Calculated properties

At the r²SCAN ΔSCF on r²SCAN+rVV10 geometries level, a Hf atom (in C8H25HfN4; bonded to 4 N, and to 2 O of the surface) of reacted Hf(NMe2)4 (turned into C8H25HfN4 (with H from the slab, on Hf and O)) on amorphous HfO2 with 6.7 OH per nm² (coverage 0.84 per nm²) (remark: not checked against measurements; one small patch, and a learned potential made the glass; other products may be lower; less sure for a transition metal in a compound) shows a Hf 4f7/2 binding energy shift relative to Hf bonded to 4 N in gas-phase Hf(NMe2)4 of 0.38 eV, an initial-state part of the Hf 4f7/2 shift (relative to Hf bonded to 4 N in gaseous Hf(NMe2)4) of 1.21 eV and a final-state (screening) part of the Hf 4f7/2 shift (relative to Hf bonded to 4 N in gaseous Hf(NMe2)4) of -0.83 eV.
At the r²SCAN ΔSCF on r²SCAN+rVV10 geometries level, a Hf atom (in C12H15Hf; bonded to H and 10 C, and to O of the surface) of the adsorbed product of the step O-Hf(MeCp)2(OMe)* → O-HfH(MeCp)2* + H2C=O (earlier: Hf(MeCp)2Me(OMe) binds at O-H and loses Me as CH4) on α-cristobalite SiO2(101) with 4.9 Q³ silanols/nm² (adsorbed at a surface density of 0.61 × 10¹⁴ per cm²) (remark: not checked against measurements; the product may have lower forms; less sure for a transition metal in a compound) shows a core-level Hf 4f7/2 binding-energy shift (relative to Hf bonded to O and 11 C in gaseous Hf(MeCp)2Me(OMe)) of 0.69 eV, an initial-state part of the Hf 4f7/2 shift (relative to Hf bonded to O and 11 C in gaseous Hf(MeCp)2Me(OMe)) of 1.26 eV and a final-state (screening) part of the Hf 4f7/2 shift (relative to Hf bonded to O and 11 C in gaseous Hf(MeCp)2Me(OMe)) of -0.57 eV.